Q: What does r2SCAN meta-GGA give for PrPS [Pnma, No. 62] (remark: without LO-TO splitting)?
A: The ω$_{max}$(Γ) is 436 cm-1.

Q: What does r2SCAN meta-GGA give for Ba$_{3}$(VO)$_{2}$(PO$_{4}$)$_{4}$ [P-1, No. 2] (remark: without LO-TO splitting)?
A: The ω$_{max}$(Γ) is 1153 cm-1.

Task: estimate the r2SCAN meta-GGA result for Ti$_{3}$VN$_{4}$ (titanium vanadium nitride) [Pm-3m, No. 221] (remark: without LO-TO splitting).
Answer: ω$_{max}$(Γ) 580 cm-1

Task: estimate the r2SCAN meta-GGA result for PbGaO(BO$_{3}$) [Pnma, No. 62] (remark: without LO-TO splitting).
Answer: ω$_{max}$(Γ) 1314 cm-1